CHGNet 0.3.0 (machine-learned potential) predicts that orthorhombic BiNiO3 has a lowest optical phonon at the zone centre (negative if imaginary) of -91.55 cm⁻¹.

DFT-PBEsol gives cubic LiPb intermetallic in Fd-3m a lowest optical phonon at the zone centre (negative if imaginary) of 80.13 cm⁻¹.

PBE+D4 predicts that hexagonal indium telluride (InTe) in P-6m2 has a lowest optical phonon at the zone centre (negative if imaginary) of 10.10 cm⁻¹.

DFT-PBEsol predicts that Ga2AlN3 in P3m1 (+1% biaxial strain in the (0001) plane) has a lowest optical phonon at the zone centre (negative if imaginary) of 123.8 cm⁻¹.

DFT-PBEsol predicts that monoclinic Ru2GeSi in P21 (+1% (001) biaxial strain) has a lowest optical phonon at the zone centre (negative if imaginary) of 133.4 cm⁻¹.

DFT-PBE predicts that orthorhombic barium bismuth tantalum oxide (Ba2BiTaO6) in Pmm2 (+4.5% (100) biaxial strain) has a lowest optical phonon at the zone centre (negative if imaginary) of -86.19 cm⁻¹, a mean electronic relative permittivity of 4.387 and a long-wavelength refractive index (mean over directions) of 2.094.

MACE-MPA-0 (machine-learned potential) predicts that monoclinic SnCSe4 in C2/m has a lowest optical phonon at the zone centre (negative if imaginary) of -305.2 cm⁻¹.

MACE-MPA-0 (machine-learned potential) predicts that cubic strontium zirconium tin oxide (Sr2ZrSnO6) in Fm-3m has a lowest optical phonon at the zone centre (negative if imaginary) of -165.6 cm⁻¹.

GFN1-xTB (tight binding) gives wurtzite BP (uniaxial [11-20] strain of -1.5%) a lowest optical phonon at the zone centre (negative if imaginary) of 191.3 cm⁻¹.

PET-OMat-S (machine-learned potential) predicts that Ni2W3 in Immm has a lowest optical phonon at the zone centre (negative if imaginary) of 52.02 cm⁻¹.

MACE-MPA-0 (machine-learned potential) gives monoclinic Hf4AuCuAl6 intermetallic in C2/m a lowest optical phonon at the zone centre (negative if imaginary) of 65.92 cm⁻¹.

DFT-PBEsol predicts that ThZn2 in P6/mmm has a lowest optical phonon at the zone centre (negative if imaginary) of 111.1 cm⁻¹.

PET-MAD-S 1.6 (machine-learned potential) gives tetragonal hafnium titanium oxide (HfTiO4) in I-4m2 (+1.5% (001) biaxial strain, out-of-plane dimension fixed) a lowest optical phonon at the zone centre (negative if imaginary) of -206.6 cm⁻¹.

DFT-r2SCAN gives orthorhombic scandium indium gallium nitride (Sc2InGaN4) in Pmmm a lowest optical phonon at the zone centre (negative if imaginary) of -69.46 cm⁻¹.

GFN1-xTB (tight binding) predicts that rhombohedral vanadium niobium nitride (V4NbN5) in R-3m has a lowest optical phonon at the zone centre (negative if imaginary) of 80.42 cm⁻¹.

optB88-vdW predicts that tetragonal BiOBr in P4/nmm (uniaxial [100] strain of +1.5%) has a lowest optical phonon at the zone centre (negative if imaginary) of 49.47 cm⁻¹.

PET-OMAD-S (machine-learned potential) predicts that orthorhombic tungsten molybdenum nitride (WMoN2) in Pmm2 (+1% (001) biaxial strain) has a lowest optical phonon at the zone centre (negative if imaginary) of 128.0 cm⁻¹.

DFT-r2SCAN gives Pb2SSe in P3m1 a lowest optical phonon at the zone centre (negative if imaginary) of 41.56 cm⁻¹.

r2SCAN+rVV10 predicts that trigonal barium bismuth telluride (Ba2Bi2Te5) in P-3m1 (keeping the Pb2Bi2Te5 lattice) has a lowest optical phonon at the zone centre (negative if imaginary) of -32.16 cm⁻¹.

DFT-PBEsol gives cubic WO3 (uniaxial [001] strain of +1.6%) a lowest optical phonon at the zone centre (negative if imaginary) of -347.5 cm⁻¹.

PET-OMat-S (machine-learned potential) gives tetragonal titanium vanadium oxide (TiVO4) in I-4m2 a lowest optical phonon at the zone centre (negative if imaginary) of 91.94 cm⁻¹.

DFT-PBE predicts that cubic LaAlO3 has a lowest optical phonon at the zone centre (negative if imaginary) of 140.8 cm⁻¹.

PET-OMat-S (machine-learned potential) predicts that rhombohedral yttrium aluminum oxide (YAlO3) in R-3c (-3.6% strain along [0001], no Poisson relaxation) has a lowest optical phonon at the zone centre (negative if imaginary) of 87.48 cm⁻¹.

PET-OMAD-S (machine-learned potential) predicts that orthorhombic In4TeSe2S in Fmm2 has a lowest optical phonon at the zone centre (negative if imaginary) of -37.34 cm⁻¹.